Simulation summary

At the sX-LDA level, a neutral Se interstitial in Hf3TiSe8 (R-3m) (24-atom cell) (remark: doubtful: the cell, or its vacuum, may be too small for this result) shows a calculated max. energy gap near E_F of 0.375 eV and a calculated energy separation between the highest filled and lowest empty states of 0.375 eV. According to DFT (LDA), the (0001) surface plane of hexagonal C40 TiSi2 (6.5 Å film) has a surface energy of 2.15 J m-2. At the DFT-r2SCAN level, TaMoSi (Pnma) shows an a-axis length of 6.798 Å, a length of lattice vector b of 3.367 Å, a cell parameter along the c axis of 8.057 Å, a calculated density of 10.98 g/cc, an average nearest-neighbor distance ⟨d_NN⟩ of 2.516 Å and a minimum interatomic distance of 2.462 Å. According to DFT-r2SCAN, the (100) surface of Cs2HgClBr3 (Immm) (8.2 Å film) has an electron affinity (EA) of 3.79 eV. At the DFT-PBEsol level, HfIrIn (P-62m) shows a B_0 of 173 GPa. At the DFT-r2SCAN level, Ga_{Li} in Li2BaMg2Si2 (R-3m) (1 in 14) shows a ΔE_sub of 0.21 eV. According to LAK, the (001) surface plane of IrAsTe (P2_1/c) (9.3 Å film) has an IP of 4.80 eV. At the HSE03 level, V_{Os} (q = 0) in Sr2TiOsO6 (Fm-3m) (40-atom cell) (remark: doubtful: the run may have ended in a false, metastable or unconverged electronic or spin state) shows a density of electronic states g(E) within roughly 0.4 eV on either side of the Fermi level of 0.310 states/eV per atom. According to PBE0-1/3, SrZrAs2O8 (C2/m) has an average volume per atom of 15.1 Å3/atom. According to HLE17, ErH2O2Cl (P2_1/m) has a highest spin moment of any atom of 2.714 Bohr magnetons. At the mTASK level, V_{P} (q = 0) in AlPO4 (Cmcm) (48-atom cell) shows a total spin moment m_s of the cell of 5 Bohr magnetons and a highest spin moment of any atom of 1.238 Bohr magnetons. At the DFT-PBEsol level, Mg12Nd (C2/m) shows an a-axis length of 11.83 Å, a length of lattice vector b of 10.24 Å and a cell parameter along the c axis of 5.916 Å. According to MACE-MPA-0 (machine-learned potential), Ba2Ca2SbBiS (I4mm) has an average volume per atom of 36.6 Å3/atom. According to DFT-PBEsol, a slab cut parallel to the (100) plane of SrAu2Al2 (about 9 Å thick (on the ordered crystal's own axes), with Ga for the outermost Al) has a density of electronic states g(E) within roughly 0.2 eV on either side of the Fermi level of 0.619 states/eV per atom. According to LAK, Si_{Mg} (q = 0) (site 2 of 2) in Mg2YSi2 (P4/mmm) (30-atom cell, from the pure elements) (remark: doubtful: it includes the strain energy of another functional's geometry) has a defect formation energy of 1.55 eV. At the DFT-r2SCAN level, F_{O} (site 3 of 7) in ordered Ge0.2Si0.8O2 (Cm) (1 in 20) shows a calculated max. energy gap near E_F of 3.323 eV and a calculated energy separation between the highest filled and lowest empty states of 0.844 eV. At the DFT-r2SCAN level, Hf4C2AsTe (P-6m2) shows a calculated band gap of 0.00 eV. At the DFT-r2SCAN level, Nb2Au3 (I4/mmm) shows a B_0 of 179 GPa. According to PET-OMat-S (machine-learned potential), the (110) surface plane of MgYPd2 (P4/mmm) (4.8 Å film) has a surface energy of 0.92 J m-2. According to PET-MAD-S 1.6 (machine-learned potential), Al2SbP (P-4m2) has a Hill shear modulus of 35.17 GPa, a VRH Young's modulus of 88.87 GPa, a formation energy referenced to the F-43m phases of AlP and AlSb of 82.17 meV/atom, a Poisson's ratio (Voigt–Reuss–Hill average) of 0.264, a longitudinal acoustic velocity (polycrystalline average) of 5.618 km s⁻¹ and a polycrystalline transverse sound velocity of 3.183 km s⁻¹. According to DFT-r2SCAN, the (11-20) surface of β-SrCN2 (R-3m) (7.9 Å film) has an IP of 4.19 eV. At the DFT-PBEsol level, the (010) surface plane of Sc2ZrCoCu2Al3 (Amm2) (5.7 Å film) shows a surface energy of 1.71 J m-2. At the DFT-PBEsol level, the (010) surface plane of ordered NaCl0.8Br0.2 (C2/m) (8.0 Å film) shows a surface energy of 0.33 J m-2. According to mBEEF, Ta_{Fe} (q = 0) in HfTaFe4 (F-43m) (24-atom cell) has a density of electronic states g(E) within roughly 0.4 eV on either side of the Fermi level of 0.769 states/eV per atom, a spin polarization P close to the Fermi level of -10.71 %, a total spin moment m_s of the cell of 25.93 Bohr magnetons and a highest spin moment of any atom of 2.250 Bohr magnetons. At the r2SCAN+D3(BJ)-ATM level, PdAu3Cu2Sn8 (Pm) (remark: doubtful: it includes the strain energy of another functional's geometry) shows an E_form of -0.12 eV atom⁻¹. According to PET-OMat-S (machine-learned potential), H_{i} (q = 0) in Pt2NiCuAl2 (R3m) (24-atom cell, from the pure elements) has a defect formation energy of 0.11 eV. At the DFT-HSE06 level, the (100) surface plane of ordered Rb0.8K0.2F (I4/mmm) (5.9 Å film) shows an electron affinity (EA) of 0.83 eV. At the DFT-r2SCAN level, Hf_{Pd} (q = 0) in MgHf3Pd4 (P4/mmm) (32-atom cell) shows a density of electronic states g(E) within roughly 0.4 eV on either side of the Fermi level of 0.774 states/eV per atom. At the DFT-r2SCAN level, S_{I} in ordered Rb0.5K0.5Br0.5I0.5 (P4/mmm) (1 in 8) shows a ΔE_sub of 2.55 eV. According to DFT-PBEsol, La3Fe2B2N3 (I4/mmm) (remark: without LO-TO splitting) has a highest optical phonon frequency at Γ of 950 cm⁻¹. At the DFT-HSE06 level, Hf2TiO6 (P4_2/mnm) shows an E_form of -3.45 eV atom⁻¹. At the DFT-PBEsol level, Ag6ZnGa5 (C2/m) (remark: without LO-TO splitting) shows a highest optical phonon frequency at Γ of 182 cm⁻¹.